Computed values

Formula  Space group  System  Method  Remark  Result
Sr2MgPd4Sb3  P-4m2  -  PET-MAD-S 1.6 (machine-learned potential)  -  mean atomic volume 23 Å^3/atom
C2As2F12N2Te4  P21/c  at 2 GPa  rVV10  -  calculated lowest direct band-gap energy E_dir 1.282 eV
Zn2Si2PSb2As  C2  -  CHGNet 0.3.0+D3(BJ) (machine-learned potential)  -  mean atomic volume 23 Å^3/atom
C12H16Cl2AuN4O2  P-1  at 8 GPa  rVV10  doubtful: the average over energy may be far from the value at the Fermi level itself, and can even change the other way  density of states within about 0.4 eV of the Fermi energy 0.072 states/eV per atom